Calculated properties

| Formula | Space group | Functional | Mean distance between the S site and its first-shell neighbors [Å] |
|---|---|---|---|
| MgMoS4 | P2/c | r2SCAN | 2.425 |
| Ba3MoS6 | C2/m | PBEsol | 2.382 |
| CaWS4 | P2/c | HSE06 | 2.574 |
| C13H10N4S5 | C2 | r2SCAN+D3(BJ) | 1.654 |